| formula | case | theory | remark | principal ²⁹Si hyperfine value (smallest in size) [MHz] | principal ²⁹Si hyperfine value (middle in size) [MHz] | principal ²⁹Si hyperfine value (largest in size) [MHz] |
|---|---|---|---|---|---|---|
| Si | Fe_i–H_i, charge 0, spin 3/2, about Cs symmetry, nucleus: Si with 1 H at 1.58 Å, 3 Si at 2.32 to 2.39 Å and 1 Fe at 2.39 Å, 2.39 Å from the atom with the most spin | hybrid DFT (HSE06) | the isotropic part lacks core polarization | -5.26 | -7.66 | -12.0 |
| 4H-SiC | F_C–v_C, 4H polytype, charge 0, spin 1/2, on the quasi-cubic site of C and the quasi-cubic site of C, about C1 symmetry, nucleus: Si with 4 C at 1.85 to 1.90 Å, 2.9 Å from the atom with the most spin | hybrid DFT (HSE06) | the isotropic part lacks core polarization | -25.9 | -27.0 | -32.4 |
| α-quartz SiO2 | Zr_Si–v_Si, charge -1, spin 1/2, about C1 symmetry, nucleus: Si with 4 O at 1.61 Å, 3.26 Å from the atom with the most spin | hybrid DFT (HSE06) | the isotropic part lacks core polarization | -0.36 | 0.60 | 0.71 |